## ZrSi2 (Cmcm, #63), V_Si–C complex, most stable of the nonequivalent Si vacancy sites, C neighboring 2 Si
PBEsol on rescaled r²SCAN geometries results
remark: not checked against measurements
vacancy trapping energy of interstitial carbon neglecting zero-point energy (positive when trapping is favorable): 1.78 eV
zero-point-corrected vacancy binding energy E_bind of interstitial C (ZPE from r2SCAN, positive when binding is favorable): 1.84 eV

## Zn0.67Mg0.33O with 12.5% cation-site In doping compensated by 6.25% cation-site vacancies in the layered-hexagonal (h-BN-type) phase, layers held planar, 0 GPa, Zn23Mg16In6O48 quasirandom supercell, single configuration
HSE06 on r²SCAN+rVV10 geometries results
remark: not checked against measurements
highest occupied level relative to that of the wurtzite phase, aligned at the anions: 0.17 eV
conduction band minimum relative to that of the wurtzite phase, anion-aligned: 0.13 eV

## monoclinic HfO2 (P21/c), Mg on Hf's site next to Ta on Hf's site, charge 0, spin 1/2, about C1 symmetry, nucleus: Mg with 6 O at 2.01 to 2.25 Å, part of the defect, 2.16 Å from the atom with the most spin
r²SCAN on HSE06 geometries results
remark: this charge is never the stable one; the isotropic part lacks core polarization
²⁵Mg isotropic hyperfine coupling constant: 2.04 MHz
anisotropic ²⁵Mg hyperfine coupling constant b (A∥ = a + 2b): -0.19 MHz

## amorphous In-Ga oxide (In:Ga = 1:2), O atom (neighbours Ga at 1.86 Å (which has 4 O), Ga at 1.89 Å (5 O), In at 2.10 Å (5 O); 2.72 Å from the defect) at an O vacancy (charge 0; the missing O was bonded to 2 Ga; nearest metals Ga at 1.6 Å, Ga at 1.7 Å, Ga at 2.6 Å, In at 3.3 Å and In at 3.5 Å)
LAK on r²SCAN geometries results
remark: such values missed their lab check; a learned potential made the glass
¹⁷O quadrupole coupling C_Q (eQV_zz/h): 5.12 MHz
EFG tensor asymmetry: 0.58

## bare Ge(100) slab with p(2×2) dimer buckling, Cl atom (bonded to Si; Cl-Si 2.23 Å) of intact adsorbed Si2Cl6, surface concentration Γ = 0.78 nm⁻²
r²SCAN on r²SCAN+rVV10 geometries results
remark: at best metastable, as a reacted form is lower
ground-state partial charge on Cl from Bader analysis: -0.76 e
Bader charge of Cl with the core hole (hole charge included): -0.06 e
number of electrons gained by the adsorbate on core-hole formation from Bader analysis, which overestimates the charge transfer: 0.32

## amorphous In-Ga-Zn-O (In:Ga:Zn = 1:1:4), Zn atom (bonded to 4 O; to 5 O without the defect; 2.67 Å from the defect) at interstitial H (charge -1; as a hydroxyl; nearest metals Zn at 2.5 Å, Zn at 2.7 Å, Zn at 2.8 Å, Zn at 2.8 Å and Ga at 3.0 Å)
r2SCAN results
remark: not checked against measurements; a learned potential made the glass; metals trap two of the electrons, and in HSE06 such forms are almost never as stable as charge +1; without the cell's charged background, about 0.2 eV higher per unit of positive charge; with the core hole its sign may differ
ΔEB(Zn 1s, initial state) with respect to the pristine-film Zn average: 0.23 eV
Zn 1s binding energy shift in the initial-state approximation, relative to the same atom without the defect: 0.11 eV

## SiO2 on strained Si0.75Ge0.25(001), lattice-matched in-plane to Si, Si dangling bond (backed by two Si and one Ge, a model of the Pb1 centre) near the interface, 1.0 Å into the Si0.75Ge0.25 from interface 1, total charge 0, reaction: Si-H + NH3 → Si-NH2 + H2
HSE06 + transition-state theory with a kT/h prefactor results
remark: one path at one site in one model; the bonds that change differ from those named; an end point may not be fully relaxed; not checked against measurements
base-10 logarithm of the reverse rate constant (s⁻¹) including zero-point energy at 125 °C: -10.2
base-10 logarithm of the reverse rate constant (s⁻¹) including zero-point energy at 400 °C: -0.5

## single Mo adatom on bare hexagonal La2O3(0001), adsorbed without reacting with the surface
HSE06+D3(BJ)//r²SCAN+rVV10 results
remark: the same calculation in r2SCAN+rVV10 missed its lab check
Eb = E_slab + E_atom − E_slab+atom: 1.09 eV